DFT results

amorphous InGaZnO4 (cooled at 3 K/ps), Ga atom (bonded to 4 O; 2.83 Å from the defect) at interstitial H (charge -1; as H on metal; nearest metals In at 1.8 Å, Ga at 2.1 Å, Ga at 2.6 Å, Ga at 2.8 Å and Ga at 2.8 Å) by r²SCAN (remark: not checked against measurements; a learned potential made the glass; usually not the lowest form at this charge; includes a lasting rearrangement of the glass; without the cell's charged background, about 0.2 eV higher per unit of positive charge; with the core hole its sign may differ) => initial-state Ga 1s binding energy relative to the average for gallium in the defect-free film -0.28 eV, Ga 1s BE shift (initial state only, same atom, defective minus pristine) 0.00 eV
amorphous Ga<sub>2</sub>O<sub>3</sub> (a-Ga<sub>2</sub>O<sub>3</sub>), Ga atom (bonded to 5 O; 2.55 Å from the defect) at interstitial H (charge -1; as a hydroxyl; nearest metals Ga at 2.4 Å, Ga at 2.6 Å, Ga at 2.7 Å, Ga at 2.8 Å and Ga at 2.9 Å) by r²SCAN (remark: not checked against measurements; a learned potential made the glass; metals trap two of the electrons, and in HSE06 such forms are almost never as stable as charge +1; includes a lasting rearrangement of the glass; without the cell's charged background, about 0.2 eV higher per unit of positive charge; with the core hole its sign may differ) => initial-state Ga 1s binding energy relative to the average for gallium in the defect-free film 0.00 eV, Ga 1s BE shift (initial state only, same atom, defective minus pristine) 0.17 eV
a-InGaZnO (In:Ga:Zn = 1:1:2), Ga atom (bonded to 4 O; 3.39 Å from the defect) at an O vacancy (charge 0; the missing O was bonded to 1 In and 2 Ga; nearest metals Ga at 1.5 Å, Ga at 1.6 Å, In at 2.3 Å, Zn at 3.1 Å and Ga at 3.4 Å) by r²SCAN (remark: not checked against measurements; a learned potential made the glass; with the core hole its sign may differ) => initial-state Ga 1s binding energy relative to the average for gallium in the defect-free film -0.08 eV, Ga 1s BE shift (initial state only, same atom, defective minus pristine) -0.02 eV
amorphous In-Ga mixed oxide with a molar In-to-Ga ratio of 3:1, Ga atom (bonded to 4 O; 3.30 Å from the defect) at interstitial H (charge -1; as a hydroxyl; nearest metals In at 2.7 Å, In at 2.7 Å, In at 2.7 Å, Ga at 2.8 Å and In at 3.2 Å) by r²SCAN (remark: not checked against measurements; a learned potential made the glass; metals trap two of the electrons, and in HSE06 such forms are almost never as stable as charge +1; includes a lasting rearrangement of the glass; without the cell's charged background, about 0.2 eV higher per unit of positive charge; with the core hole its sign may differ) => initial-state Ga 1s binding energy relative to the average for gallium in the defect-free film 0.25 eV, Ga 1s BE shift (initial state only, same atom, defective minus pristine) 0.17 eV